First-principles data

The point defect Pt_C in beta-SiC (charge +2, no free-carrier scattering, 1e20 defects/cm³) was studied in PBEsol (partly with r²SCAN force constants) + T-matrix and Boltzmann transport (remark: the same calculation in r2SCAN missed its lab check on dopants that give free carriers; the defect's scattering is probably a little low; from a small supercell, whose images affect the defect strongly), where its κL (300 K, boundary MFP 20 nm) equals 29.1 W/m·K, its κL (300 K, boundary MFP 100 nm) equals 64.4 W/m·K and its κL (300 K, boundary MFP 1000 nm) equals 106 W/m·K. Within HSE06 (partly with r²SCAN force constants) + T-matrix and Boltzmann transport, the point defect Cd_In in InP (charge -1, no free-carrier scattering, 1e20 defects/cm³) (remark: the same calculation in r2SCAN missed its lab check on dopants that give free carriers) is found to have a κ_lat at 300 K with the defects modeled as pure mass disorder of 71.6 W/m·K. Within r²SCAN + T-matrix and Boltzmann transport, the point defect C_In in cubic In2O3 (C2-symmetric In site, charge +1, C relaxed off the site, like an interstitial beside a vacancy, no free-carrier scattering, 1e20 defects/cm³) (remark: this method missed its lab check on dopants that give free carriers; rough, as an atom is too loosely held to be harmonic) is found to have a κ_lat at 300 K with the defects modeled as pure mass disorder of 12.8 W/m·K. The point defect P_Ga in ZnInGaO4 (space group R3m) (ordered model, charge +2, no free-carrier scattering, 1e20 defects/cm³, averaged over directions) was studied in r²SCAN + T-matrix and Boltzmann transport (remark: this method missed its lab check on dopants that give free carriers; the defect's scattering is probably a little low; the real, disordered material conducts heat much less well), where its κL (300 K, boundary MFP 20 nm) equals 4.98 W/m·K, its κL (300 K, boundary MFP 100 nm) equals 8.69 W/m·K and its κL (300 K, boundary MFP 1000 nm) equals 14.7 W/m·K. The point defect F_O in monoclinic Ga2O3 (threefold (two octahedral Ga neighbors) O site, charge +1, no free-carrier scattering, 1e20 defects/cm³, axes b < c < a) was studied in r²SCAN + T-matrix and Boltzmann transport (remark: this method missed its lab check on dopants that give free carriers; the defect's scattering is probably a little low), where its a-axis phonon thermal conductivity at 300 K equals 13.7 W/m·K, its κL along b at 300 K equals 21.6 W/m·K and its phonon thermal conductivity normal to the (001) plane at 300 K equals 17.6 W/m·K. The point defect Li_Al in sapphire (Al2O3) (charge -2, no free-carrier scattering, 1e20 defects/cm³, averaged over directions) was studied in HSE06 (partly with r²SCAN force constants) + T-matrix and Boltzmann transport (remark: the same calculation in r2SCAN missed its lab check on dopants that give free carriers), where its κ_lat at 300 K with the defects modeled as pure mass disorder equals 36.3 W/m·K. The point defect Re_Ga in GaAs (neutral, 1e20 defects/cm³) was studied in r²SCAN + T-matrix and Boltzmann transport (remark: this method missed its lab check), where its κL (300 K, boundary MFP 20 nm) equals 6.22 W/m·K, its κL (300 K, boundary MFP 100 nm) equals 12.8 W/m·K and its κL (300 K, boundary MFP 1000 nm) equals 21.9 W/m·K. The point defect Li_Ga in GaN (charge -2, no free-carrier scattering, 1e20 defects/cm³) was studied in r²SCAN + T-matrix and Boltzmann transport (remark: this method missed its lab check on dopants that give free carriers; the defect's scattering is probably a little low), where its phonon thermal conductivity normal to the c-axis at 300 K equals 134 W/m·K and its κL ∥ c at 300 K equals 130 W/m·K. Within PBEsol (partly with r²SCAN force constants) + T-matrix and Boltzmann transport, the point defect Cu_i in zinc-blende BN (charge -1, no free-carrier scattering, 1e20 defects/cm³) (remark: the same calculation in r2SCAN missed its lab check on dopants that give free carriers; the defect's scattering is probably a little low; from a small supercell, whose images affect the defect strongly) is found to have a κL (300 K, massless defect, IFC perturbation only) of 326 W/m·K. The point defect B_Hf in monoclinic HfO2 (space group P2_1/c) (charge -1, B relaxed off the site, like an interstitial beside a vacancy, no free-carrier scattering, 1e20 defects/cm³, axes a < b < c) was studied in HSE06 (partly with r²SCAN force constants) + T-matrix and Boltzmann transport (remark: the same calculation in r2SCAN missed its lab check on dopants that give free carriers; the defect's scattering is probably a little low; the host's anharmonic force constants fit less well than usual), where its a-axis phonon thermal conductivity at 300 K equals 10.1 W/m·K, its κL along b at 300 K equals 10.6 W/m·K and its phonon thermal conductivity normal to the (001) plane at 300 K equals 8.81 W/m·K. Within HSE06 (partly with r²SCAN force constants) + T-matrix and Boltzmann transport, Hf on Zn's site in wurtzite ZnO (space group P63mc) (charge +2, no free-carrier scattering, 1e20 defects/cm³, averaged over directions) (remark: the same calculation in r2SCAN missed its lab check on dopants that give free carriers; the change in the bonds probably reaches beyond the atoms calculated) is found to have a κ_lat at 300 K with the defects modeled as pure mass disorder of 35.1 W/m·K. Within HSE06 (partly with r²SCAN force constants) + T-matrix and Boltzmann transport, the point defect Mo_i in AlN (neutral, averaged over directions) (remark: the same calculation in r2SCAN missed its lab check; from a small supercell, whose images affect the defect strongly) is found to have a lattice thermal conductivity at 300 K for a defect concentration of 1 × 10¹⁷ cm⁻³ of 339 W/m·K, a κL at 300 K with 1 × 10¹⁸ defects/cm³ of 331 W/m·K, a lattice thermal conductivity (LTC) with 1 × 10^19 defects/cm^3 at T = 300 K of 269 W/m·K, a κL at 300 K with 1 × 10²⁰ defects/cm³ of 122 W/m·K and a phonon heat conductivity for 1 × 10²¹ defects per cubic centimeter at 300 K of 36.0 W/m·K. Within r²SCAN + T-matrix and Boltzmann transport, the point defect C_Si in beta-Si3N4 (space group P6_3/m) (charge -2, C relaxed off the site, no free-carrier scattering, averaged over directions) (remark: this method missed its lab check on dopants that give free carriers; the defect's scattering is probably a little low; this method makes the pure crystal's conductivity far too high) is found to have a lattice thermal conductivity at 300 K for a defect concentration of 1 × 10¹⁷ cm⁻³ of 205 W/m·K, a κL at 300 K with 1 × 10¹⁸ defects/cm³ of 202 W/m·K, a lattice thermal conductivity (LTC) with 1 × 10^19 defects/cm^3 at T = 300 K of 182 W/m·K, a κL at 300 K with 1 × 10²⁰ defects/cm³ of 114 W/m·K and a phonon heat conductivity for 1 × 10²¹ defects per cubic centimeter at 300 K of 47.7 W/m·K. Gd on C's site in C (space group Fd-3m) (charge -1, no free-carrier scattering, 1e20 defects/cm³) was studied in r²SCAN + T-matrix and Boltzmann transport (remark: this method missed its lab check on dopants that give free carriers), where its κL (300 K, boundary MFP 20 nm) equals 58.6 W/m·K, its κL (300 K, boundary MFP 100 nm) equals 147 W/m·K and its κL (300 K, boundary MFP 1000 nm) equals 258 W/m·K. Within HSE06 (partly with r²SCAN force constants) + T-matrix and Boltzmann transport, the point defect Hf_Ge in zinc-blende Ge0.5Si0.5 (ordered model, neutral, Hf relaxed off the site, 1e20 defects/cm³) (remark: the same calculation in r2SCAN missed its lab check; from a small supercell, whose images affect the defect strongly; the real, disordered material conducts heat much less well) is found to have a κ_lat at 300 K with the defects modeled as pure mass disorder of 53.2 W/m·K and a LTC at 300 K with the defect modelled solely by changes in interatomic force constants of 38.5 W/m·K. Within HSE06 (partly with r²SCAN force constants) + T-matrix and Boltzmann transport, the point defect Br_Ge in Ge (charge +1, no free-carrier scattering, 1e20 defects/cm³) (remark: the same calculation in r2SCAN missed its lab check on dopants that give free carriers; rough, as its electronic state depends on the k-points; rough, as an atom is too loosely held to be harmonic) is found to have a κL (300 K, boundary MFP 20 nm) of 6.40 W/m·K, a κL (300 K, boundary MFP 100 nm) of 10.9 W/m·K and a κL (300 K, boundary MFP 1000 nm) of 16.4 W/m·K. Within PBEsol (partly with r²SCAN force constants) + T-matrix and Boltzmann transport, the point defect F_i in MgO (charge -1, no free-carrier scattering, 1e20 defects/cm³) (remark: the same calculation in r2SCAN missed its lab check on dopants that give free carriers; the defect's scattering is probably a little low; may not be converged in the phonon mesh) is found to have a κL (300 K, boundary MFP 20 nm) of 15.3 W/m·K, a κL (300 K, boundary MFP 100 nm) of 22.5 W/m·K and a κL (300 K, boundary MFP 1000 nm) of 28.5 W/m·K.